Simulation summary

compound; space group; system; theory; result; experimental value
(100)-oriented Os2 Si2 Th1 surface; I4/mmm, #139; 4.2 Å film; r2SCAN; γ_surf 2.42 J/m2; -
ordered Si0.125Ge0.875; P-43m, #215; -; AM05; bulk modulus K 69 GPa; -
zinc silicon nitride (ZnSiN2); R3m, #160; neutral vacant N site (next to 1 Si), 28-atom cell, from the pure elements; SevenNet-l3i5+D3(BJ) (machine-learned potential); energy of formation 1.60 eV; -
(001)-oriented α-cristobalite silica surface; P41212, #92; 12.4 Å film; r²SCAN+D4; E_vac − E_CBM 4.22 eV; SiO2 (amorphous): electron affinity = 0.9 eV (298 K)